| Crystal | Case | Theory | Remark | Initial-state contribution to the O 1s binding energy shift from the average over O atoms in the defect-free film [eV] | Initial-state oxygen 1s core-electron binding energy minus that of the same atom without the defect [eV] |
|---|---|---|---|---|---|
| low-density amorphous InGaZnO4 (5.53 g/cm³) | O atom (bonded to 2 In and 1 Ga; 2.98 Å from the defect) at an O vacancy (charge 0; the missing O was bonded to 2 In and 1 Ga; nearest metals In at 1.5 Å, In at 2.0 Å, Ga at 2.9 Å, Ga at 3.2 Å and In at 3.2 Å) | r²SCAN | not checked against measurements; a learned potential made the glass; with the core hole its sign may differ | -0.23 | 0.16 |